Calculated properties

| Formula | Space group | Case | Method | Remark | Mean electron mass [electron masses] |
|---|---|---|---|---|---|
| Cd₃SSe₂ | No. 146 | - | PBEsol | - | 0.07 |
| Al₂InN₆Sc₃ | No. 156 | - | PBEsol | - | 0.33 |
| AlO₆Y₃ | No. 8 | ε_biax = +2.4% in the (001) plane | PBEsol | - | 0.45 |
| O₅SnW | No. 9 | -2% axial strain in the [010] direction | TPSS | doubtful | 1.37 |
| AsSbSe₂Te | No. 160 | - | GLLB-SC | doubtful: the k-points may have missed a band edge, or a crossing of bands | 0.20 |
| PbFCl-type OSZr | - | ε_biax = -2.4% in the (110) plane | LDA | - | 0.40 |
| Be₄PbSSe₄ | No. 44 | - | PBEsol | - | 1.08 |
| CaPbTi2O6 | P4mm | at 5 GPa | PBE | doubtful | 0.69 |
| ordered Hf₀.₅Zr₀.₅O₂ | No. 7 | +1.6% biaxial (001) strain at constant perpendicular cell length | SCAN | - | 2.19 |
| cubic O₂Zr | No. 225 | under 5 GPa | mBJ | - | 1.03 |
| BeCd₂O₃ | No. 44 | - | PBE | - | 0.15 |
| ordered Sn₀.₂Si₀.₈C | No. 156 | - | GFN1-xTB (tight binding) | - | 0.67 |